DFT results

Calculations on As on N's site in β-Si3N4 (P63/m) (charge +1, spin 1/2, on the N site with 3 Si at a mean 1.73 Å, about C3h symmetry, nucleus: N with 3 Si at 1.71 to 1.74 Å, 3.01 Å from the atom with the most spin, mean of 6 alike) with PBEsol on HSE06 geometries (remark: this charge is never the stable one) yield an a_iso(¹⁴N) of 2.07 MHz, a dipolar hyperfine coupling T of ¹⁴N (A∥ = A_iso + 2T) of 0.80 MHz, a ¹⁴N nuclear quadrupole coupling constant of -2.02 MHz and a Voronoi spin population of the atom of 0.015 electrons.